Relaxed structures from a DFT study of Ge on Si's site next to interstitial Cl in Si (Fd-3m)

They can include metastable forms and reference structures, such as a clean host or a free molecule. Learned potentials proposed many of the starting structures, and made any amorphous part.

A periodic cell (ClGeSi215, net moment 1 μB), relaxed in HSE06:
217
Lattice="16.3327 0 0 0 0 16.3327 0 -16.3327 0" pbc="T T T"
Si 0.68 -15.651 0.683
Si 6.119 -15.653 0.687
Si 11.564 -15.649 0.69
Si 3.399 -12.935 0.678
Si 8.845 -12.929 0.684
Si 14.289 -12.924 0.692
Si 0.683 -10.221 0.671
Si 6.126 -10.212 0.676
Si 11.569 -10.205 0.682
Si 3.411 -7.498 0.662
Si 8.85 -7.487 0.675
Si 14.291 -7.485 0.68
Si 0.683 -4.768 0.674
Si 6.138 -4.772 0.662
Si 11.569 -4.765 0.679
Si 3.409 -2.043 0.677
Si 8.837 -2.046 0.694
Si 14.289 -2.043 0.683
Si 4.754 -14.293 2.045
Si 10.207 -14.287 2.049
Si 15.651 -14.293 2.046
Si 2.038 -11.579 2.04
Si 7.484 -11.57 2.042
Si 12.926 -11.567 2.048
Si 4.766 -8.853 2.036
Si 15.647 -8.879 2.012
Si 10.208 -8.846 2.041
Si 2.049 -6.143 2.015
Si 7.493 -6.127 2.036
Si 12.927 -6.125 2.037
Si 4.784 -3.41 2.017
Si 10.213 -3.402 2.043
Si 15.654 -3.408 2.034
Si 2.045 -0.683 2.036
Si 7.496 -0.677 2.034
Si 12.928 -0.68 2.043
Si 0.695 -7.546 3.341
Si 3.396 -15.656 3.407
Si 8.85 -15.654 3.404
Si 14.289 -15.655 3.405
Si 0.678 -12.935 3.409
Si 6.124 -12.937 3.399
Si 11.571 -12.931 3.409
Si 3.408 -10.223 3.394
Si 8.85 -10.211 3.4
Si 14.291 -10.212 3.404
Si 6.134 -7.495 3.393
Si 11.573 -7.486 3.4
Si 3.43 -4.789 3.36
Si 8.858 -4.769 3.399
Si 14.293 -4.769 3.392
Si 0.689 -2.051 3.391
Si 6.16 -2.054 3.369
Si 11.574 -2.043 3.407
Si 2.047 -8.867 4.75
Si 15.645 -6.22 4.665
Si 2.071 -3.436 4.708
Si 4.821 -0.682 4.702
Si 2.027 -14.301 4.781
Si 7.487 -14.292 4.76
Si 12.932 -14.294 4.771
Si 4.764 -11.581 4.761
Si 10.208 -11.57 4.765
Si 15.647 -11.575 4.769
Si 7.492 -8.852 4.761
Si 12.927 -8.849 4.761
Si 4.776 -6.136 4.752
Si 10.217 -6.125 4.763
Si 7.502 -3.406 4.757
Si 12.941 -3.401 4.769
Si 10.213 -0.679 4.766
Si 15.652 -0.696 4.753
Si 0.739 -4.928 5.957
Si 3.515 -2.097 6.01
Si 0.643 -15.661 6.132
Si 6.131 -15.658 6.119
Si 11.576 -15.657 6.132
Si 3.399 -12.937 6.128
Si 8.846 -12.934 6.12
Si 14.287 -12.934 6.137
Si 0.682 -10.215 6.12
Si 6.132 -10.222 6.116
Si 11.568 -10.205 6.12
Si 3.426 -7.517 6.106
Si 8.858 -7.49 6.118
Si 14.295 -7.494 6.116
Si 6.151 -4.784 6.111
Si 11.578 -4.761 6.125
Si 14.322 -2.059 6.134
Si 8.857 -2.043 6.124
Si 15.714 -3.625 7.274
Ge 2.185 -0.691 7.371
Si 4.774 -14.289 7.484
Si 10.202 -14.287 7.485
Si 15.629 -14.29 7.525
Si 2.042 -11.57 7.486
Si 7.493 -11.568 7.484
Si 12.92 -11.56 7.487
Si 4.778 -8.865 7.48
Si 15.652 -8.854 7.479
Si 10.215 -8.841 7.485
Si 2.064 -6.167 7.461
Si 7.505 -6.133 7.482
Si 12.945 -6.116 7.484
Si 4.798 -3.424 7.469
Si 10.221 -3.398 7.489
Si 7.495 -0.68 7.482
Si 12.943 -0.664 7.508
Si 1.113 -2.52 8.43
Si 8.846 -15.648 8.848
Si 6.131 -12.925 8.845
Si 11.474 -12.838 8.838
Si 3.407 -10.211 8.845
Si 8.823 -10.174 8.84
Si 14.287 -10.204 8.845
Si 0.687 -7.498 8.837
Si 6.14 -7.498 8.834
Si 11.577 -7.478 8.843
Si 3.458 -4.824 8.821
Si 8.857 -4.762 8.844
Si 14.332 -4.759 8.831
Si 6.137 -2.047 8.839
Si 3.44 -15.644 8.87
Si 14.086 -15.439 8.892
Si 0.675 -12.919 8.852
Si 11.574 -2.028 8.854
Cl 15.717 -1.443 9.069
Si 2.048 -14.278 10.199
Si 7.486 -14.287 10.21
Si 4.768 -11.567 10.207
Si 15.643 -11.56 10.214
Si 10.15 -11.51 10.219
Si 2.045 -8.852 10.206
Si 7.481 -8.833 10.21
Si 12.929 -8.842 10.208
Si 4.795 -6.157 10.204
Si 10.22 -6.115 10.207
Si 15.658 -6.138 10.199
Si 2.138 -3.508 10.249
Si 7.494 -3.404 10.206
Si 12.962 -3.372 10.205
Si 4.788 -0.685 10.212
Si 10.205 -0.67 10.216
Si 12.773 -14.137 10.256
Si 15.12 -0.117 10.766
Si 6.134 -15.65 11.577
Si 11.532 -15.628 11.596
Si 3.406 -12.927 11.568
Si 8.829 -12.914 11.575
Si 14.274 -12.903 11.585
Si 0.68 -10.206 11.57
Si 6.122 -10.199 11.566
Si 11.561 -10.193 11.571
Si 3.398 -7.483 11.565
Si 8.852 -7.476 11.564
Si 14.292 -7.485 11.569
Si 0.66 -4.77 11.571
Si 6.128 -4.764 11.562
Si 11.592 -4.747 11.555
Si 3.416 -2.034 11.566
Si 8.848 -2.039 11.571
Si 0.727 -15.563 11.651
Si 14.154 -2.017 11.735
Si 4.761 -14.292 12.93
Si 2.038 -11.569 12.93
Si 7.472 -11.559 12.936
Si 12.92 -11.546 12.945
Si 4.758 -8.844 12.927
Si 10.205 -8.835 12.933
Si 15.651 -8.845 12.931
Si 2.035 -6.121 12.931
Si 7.487 -6.123 12.925
Si 12.935 -6.115 12.925
Si 4.767 -3.403 12.929
Si 10.212 -3.401 12.925
Si 15.646 -3.38 12.939
Si 2.043 -0.687 12.938
Si 7.49 -0.679 12.937
Si 10.177 -14.273 12.951
Si 15.636 -14.246 12.972
Si 12.819 -0.649 13.041
Si 3.403 -15.654 14.292
Si 8.83 -15.645 14.31
Si 14.279 -15.64 14.31
Si 0.677 -12.9 14.32
Si 6.116 -12.926 14.294
Si 11.564 -12.922 14.298
Si 3.401 -10.21 14.284
Si 8.846 -10.203 14.291
Si 14.287 -10.194 14.301
Si 0.678 -7.486 14.292
Si 6.127 -7.488 14.281
Si 11.57 -7.475 14.288
Si 3.402 -4.762 14.287
Si 8.851 -4.764 14.279
Si 14.291 -4.756 14.291
Si 0.679 -2.036 14.304
Si 6.127 -2.041 14.292
Si 11.5 -2.045 14.357
Si 2.04 -8.854 15.645
Si 7.485 -8.846 15.65
Si 4.768 -6.129 15.64
Si 10.207 -6.12 15.648
Si 7.495 -3.403 15.644
Si 2.037 -14.291 15.651
Si 7.471 -14.283 15.663
Si 12.923 -14.279 15.669
Si 4.756 -11.568 15.652
Si 10.204 -11.563 15.657
Si 15.643 -11.558 15.664
Si 12.925 -8.836 15.654
Si 15.649 -6.124 15.651
Si 2.045 -3.403 15.652
Si 12.923 -3.4 15.657
Si 4.766 -0.679 15.652
Si 10.17 -0.67 15.692
Si 15.645 -0.674 15.66

A periodic cell (ClGeSi215, charge +1), relaxed in HSE06:
217
Lattice="16.3327 0 0 0 0 16.3327 0 -16.3327 0" pbc="T T T"
Si 0.679 -15.651 0.687
Si 6.117 -15.652 0.69
Si 11.561 -15.648 0.695
Si 3.398 -12.934 0.679
Si 8.842 -12.928 0.687
Si 14.287 -12.923 0.697
Si 0.683 -10.225 0.671
Si 6.125 -10.211 0.677
Si 11.567 -10.203 0.685
Si 3.412 -7.5 0.661
Si 8.849 -7.487 0.676
Si 14.29 -7.484 0.681
Si 0.683 -4.769 0.676
Si 6.139 -4.774 0.661
Si 11.567 -4.765 0.68
Si 3.409 -2.044 0.679
Si 8.84 -2.047 0.691
Si 14.287 -2.042 0.686
Si 4.752 -14.293 2.046
Si 15.649 -14.293 2.049
Si 2.037 -11.581 2.043
Si 7.482 -11.569 2.044
Si 4.766 -8.854 2.037
Si 15.646 -8.883 2.011
Si 10.206 -8.845 2.043
Si 2.05 -6.147 2.014
Si 7.493 -6.128 2.037
Si 12.926 -6.124 2.038
Si 4.787 -3.411 2.016
Si 10.213 -3.403 2.045
Si 15.654 -3.409 2.036
Si 2.045 -0.684 2.038
Si 7.5 -0.677 2.032
Si 12.927 -0.68 2.046
Si 10.204 -14.285 2.052
Si 12.924 -11.565 2.051
Si 0.696 -7.55 3.338
Si 3.394 -15.657 3.408
Si 8.851 -15.653 3.408
Si 14.288 -15.656 3.407
Si 0.677 -12.938 3.412
Si 6.122 -12.937 3.4
Si 11.569 -12.93 3.411
Si 3.409 -10.225 3.394
Si 8.848 -10.211 3.401
Si 14.29 -10.214 3.408
Si 6.135 -7.497 3.392
Si 11.571 -7.486 3.401
Si 3.434 -4.794 3.356
Si 8.858 -4.77 3.399
Si 14.293 -4.77 3.393
Si 0.689 -2.052 3.392
Si 6.165 -2.056 3.365
Si 11.575 -2.043 3.409
Si 2.047 -8.868 4.749
Si 15.645 -6.225 4.66
Si 2.076 -3.44 4.7
Si 4.827 -0.682 4.696
Si 2.026 -14.304 4.785
Si 7.485 -14.292 4.762
Si 12.931 -14.294 4.771
Si 4.763 -11.582 4.762
Si 10.206 -11.57 4.766
Si 15.647 -11.578 4.772
Si 7.491 -8.853 4.761
Si 12.926 -8.849 4.762
Si 4.778 -6.139 4.751
Si 10.216 -6.126 4.763
Si 7.503 -3.407 4.756
Si 12.94 -3.404 4.769
Si 10.215 -0.68 4.77
Si 15.652 -0.698 4.753
Si 0.749 -4.939 5.946
Si 3.528 -2.106 5.997
Si 0.642 -15.669 6.137
Si 6.13 -15.659 6.119
Si 11.577 -15.653 6.136
Si 3.398 -12.938 6.129
Si 8.845 -12.932 6.12
Si 14.284 -12.937 6.141
Si 0.681 -10.214 6.12
Si 6.132 -10.223 6.116
Si 11.567 -10.206 6.121
Si 3.429 -7.521 6.103
Si 8.858 -7.492 6.118
Si 14.295 -7.494 6.116
Si 6.154 -4.788 6.109
Si 11.576 -4.762 6.126
Si 14.324 -2.06 6.133
Si 8.855 -2.043 6.124
Si 15.722 -3.641 7.265
Ge 2.2 -0.704 7.362
Si 4.773 -14.29 7.484
Si 10.199 -14.287 7.488
Si 15.631 -14.291 7.536
Si 2.044 -11.568 7.485
Si 7.491 -11.569 7.484
Si 12.919 -11.559 7.49
Si 4.779 -8.867 7.479
Si 15.652 -8.854 7.479
Si 10.214 -8.841 7.485
Si 2.066 -6.174 7.458
Si 7.506 -6.135 7.482
Si 12.944 -6.117 7.483
Si 4.805 -3.427 7.465
Si 10.218 -3.399 7.488
Si 7.493 -0.681 7.482
Si 12.941 -0.665 7.519
Si 1.13 -2.538 8.424
Si 8.842 -15.647 8.849
Si 6.13 -12.926 8.845
Si 11.468 -12.833 8.84
Si 3.406 -10.21 8.845
Si 8.82 -10.172 8.841
Si 14.284 -10.201 8.847
Si 0.687 -7.499 8.836
Si 6.137 -7.496 8.833
Si 11.577 -7.477 8.843
Si 3.458 -4.824 8.814
Si 8.856 -4.762 8.844
Si 14.336 -4.762 8.832
Si 6.137 -2.048 8.838
Si 3.44 -15.65 8.871
Si 14.077 -15.428 8.923
Si 0.673 -12.912 8.852
Si 11.566 -2.026 8.854
Cl 15.735 -1.402 8.977
Si 2.045 -14.274 10.191
Si 7.483 -14.285 10.211
Si 4.767 -11.567 10.206
Si 15.642 -11.556 10.215
Si 10.146 -11.507 10.223
Si 2.044 -8.852 10.205
Si 7.48 -8.83 10.211
Si 12.926 -8.841 10.209
Si 4.792 -6.156 10.204
Si 10.223 -6.112 10.206
Si 15.657 -6.143 10.199
Si 7.493 -3.404 10.206
Si 12.964 -3.363 10.196
Si 4.792 -0.685 10.213
Si 10.198 -0.67 10.216
Si 12.756 -14.122 10.274
Si 2.136 -3.512 10.256
Si 15.217 -0.207 10.677
Si 6.134 -15.649 11.579
Si 11.512 -15.622 11.603
Si 3.407 -12.928 11.568
Si 8.823 -12.911 11.578
Si 14.264 -12.884 11.592
Si 0.678 -10.203 11.571
Si 6.119 -10.198 11.567
Si 11.555 -10.188 11.574
Si 3.396 -7.483 11.565
Si 8.852 -7.471 11.565
Si 14.29 -7.486 11.571
Si 0.655 -4.776 11.575
Si 6.126 -4.762 11.561
Si 11.596 -4.744 11.555
Si 3.417 -2.03 11.566
Si 8.844 -2.038 11.572
Si 0.725 -15.553 11.661
Si 14.162 -2.006 11.731
Si 4.762 -14.291 12.931
Si 2.037 -11.569 12.927
Si 7.468 -11.556 12.939
Si 4.756 -8.843 12.927
Si 10.201 -8.831 12.935
Si 15.65 -8.844 12.933
Si 2.035 -6.124 12.935
Si 7.485 -6.122 12.925
Si 12.934 -6.116 12.926
Si 4.766 -3.404 12.931
Si 10.213 -3.399 12.923
Si 15.651 -3.379 12.945
Si 2.04 -0.693 12.945
Si 7.488 -0.679 12.939
Si 10.166 -14.266 12.96
Si 15.621 -14.234 12.983
Si 12.91 -11.536 12.955
Si 12.817 -0.639 13.041
Si 3.405 -15.652 14.294
Si 8.824 -15.644 14.314
Si 14.271 -15.635 14.326
Si 0.677 -12.901 14.318
Si 6.114 -12.925 14.296
Si 11.557 -12.917 14.304
Si 3.4 -10.21 14.285
Si 8.843 -10.201 14.293
Si 14.285 -10.189 14.305
Si 0.677 -7.488 14.294
Si 6.126 -7.488 14.281
Si 11.567 -7.474 14.29
Si 3.402 -4.763 14.289
Si 8.851 -4.764 14.279
Si 14.288 -4.758 14.292
Si 0.678 -2.037 14.312
Si 6.126 -2.042 14.293
Si 11.503 -2.043 14.352
Si 2.039 -8.856 15.645
Si 4.769 -6.13 15.64
Si 10.205 -6.119 15.649
Si 7.495 -3.403 15.643
Si 2.035 -14.293 15.652
Si 7.467 -14.282 15.667
Si 12.914 -14.272 15.677
Si 4.755 -11.567 15.654
Si 10.199 -11.559 15.662
Si 15.639 -11.56 15.663
Si 7.482 -8.844 15.651
Si 12.922 -8.833 15.658
Si 15.65 -6.123 15.651
Si 2.047 -3.405 15.656
Si 12.924 -3.398 15.658
Si 4.766 -0.681 15.653
Si 10.173 -0.667 15.689
Si 15.644 -0.674 15.664
